DFT results

Ir (iridium) in Fm-3m, N in an interstitial position, most stable site, N next to 4 Ir, N taken from N2 gas
functional: r2SCAN meta-GGA
remark: this method missed its lab check on heats of solution
solution energy E_sol excluding zero-point energy: 2.95 eV
ZPE-corrected solution energy: 3.01 eV

a-SiO2 with a low mass density, one HF molecule, at one cell's lowest site, centred 2.54 Å from the nearest atom of the undisturbed glass, closest contact H to O 1.64 Å
functional: rev-vdW-DF2 on r²SCAN+rVV10 geometries
remark: not checked against measurements; the glass is a bond-switching model
dissolution energy (referenced to the free gas, negative if favorable): -0.44 eV